Crystal, System, Functional, Remark, O 1s XPS binding energy shift (initial-state approximation) referenced to the mean of all O sites in the defect-free film [eV], Initial-state chemical shift of the O 1s XPS binding energy from the same atom's defect-free value [eV]
a-InGaZnO4 obtained at a quenching rate of 270 K ps⁻¹, "O atom (bonded to 1 In and 2 Zn; to 1 In, 1 Ga and 2 Zn without the defect; 2.90 Å from the defect) at an O vacancy (charge 0; the missing O was bonded to 1 In, 1 Ga and 1 Zn; nearest metals Ga at 1.6 Å, In at 2.4 Å, Zn at 2.5 Å, Zn at 2.8 Å and In at 3.0 Å)", DFT-r2SCAN, not checked against measurements; a learned potential made the glass; it may ionize in a larger cell; with the core hole its sign may differ, -0.17, -0.04